First-principles data

crystal	symmetry	case	method	remark	result
Au$_{2}$GeO$_{3}$	Cc, no. 9	-	r²SCAN	-	lowest optical phonon at the zone centre (negative if imaginary) 43.62 cm⁻¹
intermetallic BaMgPd$_{2}$Cd$_{2}$	P$\bar{3}$m1, no. 164	-	PET-OMAD-S (machine-learned potential)	-	lowest optical phonon at the zone centre (negative if imaginary) 30.10 cm⁻¹
intermetallic HfNi$_{3}$	Pm$\bar{3}$m, no. 221	-	optB88-vdW	-	lowest optical phonon at the zone centre (negative if imaginary) 137.3 cm⁻¹
intermetallic Au$_{5}$Pt	P4/mmm, no. 123	-	GGA-PBEsol	-	lowest optical phonon at the zone centre (negative if imaginary) 39.62 cm⁻¹
PtTe (platinum telluride)	R3m, no. 160	-	HSE	-	lowest optical phonon at the zone centre (negative if imaginary) 78.08 cm⁻¹
Mg3Ir2Cu	Cmmm	-	HSE	-	lowest optical phonon at the zone centre (negative if imaginary) 70.29 cm⁻¹
KSc$_{2}$NbO$_{6}$ (potassium scandium niobium oxide)	C2/m, no. 12	in the KY$_{2}$NbO$_{6}$ lattice	r²SCAN	-	lowest optical phonon at the zone centre (negative if imaginary) -114.6 cm⁻¹; mean electronic relative permittivity 4.117; long-wavelength refractive index (mean over directions) 2.029
intermetallic BaY$_{4}$Ca	P4/mmm, no. 123	-	GGA-PBEsol	-	lowest optical phonon at the zone centre (negative if imaginary) 37.01 cm⁻¹
Rb2AuCl	Cmcm	-2.4% uniaxial strain along [010]	GGA-PBEsol	-	lowest optical phonon at the zone centre (negative if imaginary) 22.75 cm⁻¹
Ba$_{2}$Sr$_{2}$P$_{2}$O	I4/mmm, no. 139	(001) biaxial strain, ε$_{∥}$ = +2%, ε$_{⊥}$ = 0	r²SCAN	-	lowest optical phonon at the zone centre (negative if imaginary) 46.34 cm⁻¹
Mg$_{5}$OSe$_{4}$	Immm, no. 71	-	r²SCAN	-	lowest optical phonon at the zone centre (negative if imaginary) -234.0 cm⁻¹; mean electronic relative permittivity 5.463; long-wavelength refractive index (mean over directions) 2.337
wurtzite zinc telluride	-	+1% isotropic strain within the (11$\bar{2}$0) plane	bond-order (force field)	-	lowest optical phonon at the zone centre (negative if imaginary) 56.37 cm⁻¹
intermetallic CoNiAl$_{2}$	P4/mmm, no. 123	-	GGA-PBEsol	-	lowest optical phonon at the zone centre (negative if imaginary) 186.5 cm⁻¹
GeSnSSe	Cm, no. 8	-	HSE	doubtful: it relaxed to a cell whose proportions differ from the given one's by over 8%	lowest optical phonon at the zone centre (negative if imaginary) 42.70 cm⁻¹
intermetallic TiPt$_{4}$Al$_{3}$	I4/mmm, no. 139	-	MACE-MPA-0 (machine-learned potential)	-	lowest optical phonon at the zone centre (negative if imaginary) -44.59 cm⁻¹
CsNdO2	R-3m	-	vdW-DF2	-	lowest optical phonon at the zone centre (negative if imaginary) 46.43 cm⁻¹
Cd$_{5}$Se$_{3}$Te$_{2}$	Imm2, no. 44	-	SevenNet-0+D3(BJ) (machine-learned potential)	-	lowest optical phonon at the zone centre (negative if imaginary) 25.11 cm⁻¹
cadmium cyanamide	I$\bar{4}$2d, no. 122	-	GGA-PBEsol	-	lowest optical phonon at the zone centre (negative if imaginary) 29.13 cm⁻¹; mean electronic relative permittivity 3.508; mean lattice thermal conductivity at 300 K 1.938 W/(m K); lattice thermal conductivity across the c axis at 300 K 1.708 W/(m K); mean lattice thermal conductivity at 300 K with a single isotope of each element 1.945 W/(m K); long-wavelength refractive index (mean over directions) 1.873
InGa$_{3}$Al$_{3}$N$_{7}$ (indium gallium aluminum nitride)	R3m, no. 160	-	PET-OMAD-S (machine-learned potential)	-	lowest optical phonon at the zone centre (negative if imaginary) 58.65 cm⁻¹; mean lattice thermal conductivity at 300 K 65.51 W/(m K); lattice thermal conductivity across the c axis at 300 K 82.80 W/(m K); lattice thermal conductivity along the c axis at 300 K 30.93 W/(m K); mean lattice thermal conductivity at 300 K with a single isotope of each element 69.40 W/(m K)
CuIn$_{2}$AsSe$_{2}$	I$\bar{4}$m2, no. 119	(001) biaxial strain, ε$_{∥}$ = +3%, ε$_{⊥}$ = 0	PBEsol+SOC	-	lowest optical phonon at the zone centre (negative if imaginary) 47.39 cm⁻¹
BeZn$_{3}$Se$_{3}$Te	P3m1, no. 156	-	r²SCAN	-	lowest optical phonon at the zone centre (negative if imaginary) 39.51 cm⁻¹; mean lattice thermal conductivity at 300 K 9.146 W/(m K); lattice thermal conductivity across the c axis at 300 K 10.01 W/(m K); mean lattice thermal conductivity at 300 K with a single isotope of each element 9.485 W/(m K)
InGa$_{2}$AlSb$_{4}$ (indium gallium aluminum antimonide)	Amm2, no. 38	-3% isotropic strain within the (100) plane	r²SCAN	-	lowest optical phonon at the zone centre (negative if imaginary) 34.05 cm⁻¹
Cs4BeBi2	R-3m	-	PET-OMat-S+D3(BJ) (machine-learned potential)	-	lowest optical phonon at the zone centre (negative if imaginary) 22.36 cm⁻¹
Ag3CuCl4	I-42m	-	GFN1-xTB (tight binding)	-	lowest optical phonon at the zone centre (negative if imaginary) 44.40 cm⁻¹